DFT results

We ran optB88-vdW//rev-vdW-DF2 on H transfer from adsorbed CpH to the Si-terminated NbSi2(10-12) surface to leave adsorbed Cp (remark: not checked against measurements) and found that its ΔEr (each adsorbed species calculated separately) is 0.03 eV.